Calculated properties

SevenNet-l3i5 (machine-learned potential) predicts that MoWO4Cl4 [Pm] (remark: doubtful: it includes the strain energy of another functional's geometry) has an energy of mixing from WO2Cl2 and MoO2Cl2 in the Pmc21 structure of 4.158 meV/atom.